* diamond cubic Si, Bi–C complex (Bi_Si–C_Si), charge -1, atom: C with 3 Si at 1.88 to 1.90 Å, part of the defect: HSE06 ΔSCF on r²SCAN geometries (remark: such values missed their lab check; one k-point can split like atoms by about 0.3 eV) C 1s binding energy minus that of carbon substituting for silicon in charge state 0 -2.08 eV